[DFT-r2SCAN] V2GaSn (P4/mmm): magnetic moment = 0.00 μ_B/atom
[DFT-r2SCAN] K₃HSe₂O₈ (tripotassium hydrogen diselenate) (C2/m): D_calc = 3.11 g/cm³, decomposition energy (negative if stable) = -2 meV atom⁻¹, cohesive energy Ec = 3.71 eV atom⁻¹
[DFT-r2SCAN] LiMgMn₃Si₈B₄₈ (Pm): atomic volume = 9.2 A^3/atom
[r2SCAN+rVV10] GeS₃ (C222₁): atomic volume = 24.1 A^3/atom
[DFT-HSE06] MgW₂MoN₆ (P1): calculated Eg^dir = 0.93 eV
[r2SCAN+DMFT at 600 K with a fixed double counting, paramagnetic] YFe₄Al₈ (I4/mmm), double counting: fixed, bands: r2scan, kelvin: 600: DMFT gap in the paramagnetic phase = 0.0 eV, largest persistent on-site moment along one axis in the paramagnetic DMFT solution = 0.90 μB, largest DMFT instantaneous local moment m_inst along the spin quantisation axis = 1.88 μB
[DFT-r2SCAN] ReSi₁₈(NH)₉(NH₂)N₂₀ (P1): ΔEf = -0.94 eV atom⁻¹
[DFT-r2SCAN] Be₅BO₅N (P3m1), (11-21) face (remark: may be polar): surface energy γ = 2.06 J/m^2
[DFT-r2SCAN] Co₃Pd₅ (P4/mmm): maximum local magnetic moment = 2.22 μB, spontaneous magnetization = 0.81 T, spin polarization ratio at the Fermi energy (absolute value) = 52 %, energy change from FM to the most stable non-FM ordering = 26 meV per magnetic atom
[G0W0@HSE06 with spin-orbit coupling] AgSbTe (P-1), start: HSE06: G0W0 class margin = 0.16 eV, signed inversion gap at the G0W0 level (negative when bands are inverted) = 0.16 eV
[DFT-r2SCAN] Ba₄Mo₂ReO₁₂ (R-3m): maximum local magnetic moment = 1.14 μB, spontaneous magnetization = 0.00 T, energy change from FM to the most stable non-FM ordering = -128 meV per magnetic atom
[r2SCAN+rVV10] Ti₂MnNiSi₂ (Pmn2₁): G = 102 GPa, Young modulus = 252 GPa
[DFT-r2SCAN] FePd₆ (C2/m): compression modulus = 185 GPa
[DFT-HSE06] BaLaCu₂O₄ (Pmma): ΔEf = -2.05 eV atom⁻¹
[the RPA on the volume (on r2SCAN's orbitals)] BeSi2O5 (Aem2): equilibrium volume V0 within the random phase approximation (RPA) = 11.58 A^3/atom
[DFT-HSE06] AgZn₂InTe₄ (I-4): calculated bandgap = 1.34 eV
[DFT-r2SCAN] CuFeO(AsO₄) (Pnnm) (remark: not an altermagnet): degree of spin polarisation of a current flowing in the best direction = 0.00 %, largest altermagnetic band splitting = 0.00 eV, mean altermagnetic band splitting = 0.000 eV
[r2SCAN+rVV10] Cu₃Ga₂P₄ (P-42m): magnetic moment = 0.00 μ_B/atom
[DFT-r2SCAN] NiAs-type magnesium monosulfide (P6₃/mmc): D_calc = 2.65 g/cm³, decomposition energy (negative if stable) = 32 meV atom⁻¹, cohesive energy Ec = 3.98 eV atom⁻¹ [experimental value: MgS (Fm-3m): density 2.7 g/cm³, cohesive energy 185 kcal/mol (six-coordinate structure)]
[r2SCAN+rVV10] Cu2MnHfS4 (Cc): atomic volume = 17.8 A^3/atom
[DFT-r2SCAN] WMo6Re2C9 (P321): atomic volume = 10.2 A^3/atom
[DFT-r2SCAN] Nb₂HgZn₂Al₂Si₂ (Cmcm): D_calc = 7.13 g/cm³, decomposition energy (negative if stable) = 91 meV atom⁻¹, cohesive energy Ec = 3.91 eV atom⁻¹, DOS(EF) = 0.27 per eV per atom
[DFT-r2SCAN] Hf₆V₂Ge (P-62m): calculated bandgap = 0.00 eV
[r2SCAN+U] RuV₂O₅ (Pc): magnetic moment = 0.38 μ_B/atom